Simulation summary

formula & system & functional & remark & O 1s core-level binding energy shift relative to the O average in the defect-free film [eV] \\
\hline
reduced-density amorphous InGaZnO4 (ρ = 5.24 g cm⁻³) & O atom (of a hydroxyl; neighbours Zn at 2.11 Å (which has 4 O), In at 2.28 Å (6 O), In at 2.37 Å (6 O); H at 0.975 Å; 0.97 Å from the defect) at interstitial H (charge +1; as a hydroxyl; nearest metals Zn at 2.5 Å, Zn at 2.5 Å, In at 2.8 Å, In at 2.8 Å and Ga at 2.9 Å) & LAK ΔSCF on r2SCAN geometries & a learned potential made the glass; includes a lasting rearrangement of the glass; without the cell's charged background, about 0.2 eV higher per unit of positive charge & 1.62 \\